Simulation summary

According to RPBE on r2SCAN geometries, Ti on Ru's site in amorphous Ru46W28N26 (mean over sites) (remark: not checked against measurements; a learned potential made the glass; other atoms move most in some hops; some hops don't start from their lowest state; some hops differ from the host atom's; only 2 sites gave a value; sites were chosen for an easy hop of the host's atom) has an activation energy of the vacancy hop relative to Ru's own (barrier difference less binding) of -0.99 eV.

According to RPBE, an In dangling bond (backed by two As and one O) near the interface of HfO2 on In-terminated InAs(001) (0.3 Å into the InAs from interface 1, the upper cation-terminated (001) face of InAs against HfO2, total charge 0, reaction: In• + HCl → In-Cl + H) (remark: one path at one site in one model; the released atom ends up bonded, not free; the start is hardly a minimum; not checked against measurements) has an energy of the initial state relative to the neutral dangling bond alone and HCl in the gas of 1.76 eV.

At the DD-PBE0 on HSE06 geometries level, Ca in an interstitial position (Ca_i) in silicon (charge state 0, S = 1, approximately C_3v symmetry) (remark: probably depends on the cell's size) shows a net spin on all the Ca atoms of 0.12 electrons and a net spin on all the Si atoms of 1.88 electrons.

At the PBEsol on r2SCAN geometries level, Cu diffusion by exchange with a vacancy in orthorhombic rhodium silicide (Pnma) (replacing silicon, paired with a silicon vacancy, b the shortest and c the longest axis) (remark: not checked against measurements) shows a solute-vacancy binding energy (positive if they attract) of 0.10 eV.

According to LAK on r2SCAN geometries, 2H-CdS (P6₃mc) doped with Ga at 6.25% of the Cd sites (1.2×10²¹ Ga per cm³) (regular array of uncharged dopant atoms, r2SCAN+rVV10-optimized cell of the undoped host, spin-orbit effects omitted) (remark: not checked against measurements) has a Fermi level above the conduction band edge (undoped host with as many electrons in rigid bands) of 1.285 eV and a density of states at the Fermi level (undoped host with as many electrons in rigid bands) of 2.3e+21 per eV per cm³.

At the ωB97M-V/SMD//B3LYP-D4 level, the transition state in the aqueous cleavage of the Ge-H bond of Ge(GeH3)3-H (a cluster model of germanium) by F⁻ with NH4⁺ (3 further explicit waters, etchant at 1 mol/L, its parts already together, direct path with no adduct; at this point: Ge-F forms, Ge-H breaks and H transfer) shows a Ge-H Wiberg bond order (bond to the leaving group) of 0.29, an intrinsic atomic orbital charge on the central Ge of 0.33 e, an intrinsic atomic orbital charge on the leaving H of -0.22 e and a Ge-F Wiberg bond order (forming bond) of 0.34.

According to r2SCAN, a C DB backed by three Si atoms near the interface of SiO2 with the polar faces of 4H-SiC, interface model 3 (0.8 Å into the 4H-SiC from interface 2, the C face, (000-1), of 4H-SiC against SiO2, total charge +1, reaction: C-H + H on an anion → bare C + H2) (remark: one path at one site in one model; the same calculation in HSE06 missed its lab check) has an energy of the initial state relative to the neutral dangling bond alone, H2 in the gas and a hole at the valence edge of 4H-SiC of -1.33 eV and an energy of the transition state relative to the neutral dangling bond alone, H2 in the gas and a hole at the valence edge of 4H-SiC of 0.84 eV.

At the RPBE on r2SCAN geometries level, one impact of a neutral 5 eV O atom on reconstructed F-terminated a-SiO2 surface (at the instant of maximum force on the projectile, normal incidence onto a 0 K slab, aimed 0.1 Å from the highest Si, flight line 0.89 Å from F (0.8 Å above the top) and 0.10 Å from Si (0.4 Å below the top)) (remark: not checked against measurements; one trajectory, not a mean; a learned potential made the glass) shows a potential energy (relative to the slab at rest and the projectile far away) of 1.80 eV.

At the harmonic transition-state theory on RPBE//rev-vdW-DF2 level, SiHCl3* → SiHCl2* + Cl* on the Si-terminated tetragonal WSi2(112) surface with 4.8 CH3/nm² preadsorbed (1.24 nm² of surface per periodic cell) (remark: the surface itself rearranges; the layer rearranges into a higher form than its reference, and a lower one may exist; the barrier may be too high, as the path starts above the reactants' lowest state) shows a log10 of the backward rate constant in s⁻¹ (300 °C, per site at unit coverages) of 4.9.

According to r2SCAN, F-43m BP containing 6.7×10²⁰ cm⁻³ of Be_B defects (1.56% of B sites) (neutral dopants arranged periodically, fixed undoped r2SCAN cell, without spin-orbit interaction) (remark: not checked against measurements) has a shift of the valence band edge on doping (aligned at the host's cores) of 0.105 eV, a spectral weight kept by the valence band edge of 94 %, a share of the valence band edge on Be of 2.2 %, a shift of the conduction band edge on doping (aligned at the host's cores) of 0.044 eV, a spectral weight kept by the conduction band edge of 99 % and a share of the conduction band edge on Be of 0.4 %.

At the r2SCAN+rVV10//rev-vdW-DF2 level, the reaction Ni(CH2CHCH2)2* → Ni(CH2CHCH2)* + CH2CHCH2* on Ni-terminated δ-Ni2Si(100) (axes b < a < c) precovered with 4.8 I per nm² (1.05 nm² of surface per periodic cell) (remark: the same calculation in rev-vdW-DF2 missed its lab check on clean surfaces' barriers; the layer rearranges into a higher form than its reference, and a lower one may exist; it binds differently on the clean surface) shows an energy of the transition state less that on the clean surface, both relative to the gas of 2.07 eV.

At the PBEsol on HSE06 geometries level, a complex of an O vacancy and W at the Hf position (VO–WHf) in m-hafnium oxide (charge +1, spin 1/2, on the O site with 4 Hf at a mean 2.20 Å, about C1 symmetry, nucleus: Hf with 6 O at 2.00 to 2.23 Å, 3.48 Å from the atom with the most spin) (remark: hardly checked against measurements for such a metal; the isotropic part lacks core polarization) shows an isotropic ¹⁷⁷Hf hyperfine coupling a of -6.64 MHz and an axial ¹⁷⁷Hf hyperfine coupling b (A∥ = a + 2b) of -0.50 MHz.

According to harmonic transition-state theory on RPBE//rev-vdW-DF2, the (CH3)2NNH2* → CH3N(CH2)NH2* + H* step on the (0001) facet of Ru precovered with 2.9 TMM per nm² (1.02 nm² cell, tmm: trimethylenemethane) (remark: the barrier may be too high, as the path starts above the reactants' lowest state; may be too fast, as any rise to the separated fragments isn't counted) has a log10 of the reaction probability per collision from the gas (300 °C, if the layer doesn't block it) of -29.3.

At the harmonic transition-state theory on optB88-vdW//rev-vdW-DF2 level, the reaction Ni(tmeda)(C2H4)Cl* → Ni(tmeda)Cl* + C2H4* on Al-terminated NiAl(100) (tmeda: tetramethylethylenediamine) (remark: the same calculation in rev-vdW-DF2 missed its lab check on barriers; an earlier saddle may be higher; further bonds break past the saddle) shows a log10 of the backward rate constant in s⁻¹ (300 °C, per site at unit coverages) of -3.6.

At the LAK on r2SCAN geometries level, a Ga atom (bonded to 5 O; 3.43 Å from the defect) at an O vacancy holding one H (charge +1; as H on metal; the missing O was bonded to 2 In and 2 Ga; nearest metals Ga at 2.1 Å, In at 2.2 Å, Ga at 2.4 Å, In at 2.9 Å and In at 3.4 Å) in In-Ga-O in the amorphous phase (In:Ga at. ratio 1:1) (remark: such values missed their lab check; a learned potential made the glass; the structure isn't a minimum in HSE06) shows a quadrupole coupling C_Q of ⁷¹Ga of 7.2 MHz.

At the r2SCAN+rVV10//rev-vdW-DF2 level, the reaction SiHOC(CF3)(CHC(CF3)(O))* → SiOC(CF3)(CHC(CF3)(O))* + H* on Ir(100) (remark: the same calculation in rev-vdW-DF2 missed its lab check; the barrier may be far too high, as the top wasn't joined to the reactant; no saddle, as the path falls straight to the products) shows an energy of the proposed path's top above the adsorbed reactant of 0.81 eV.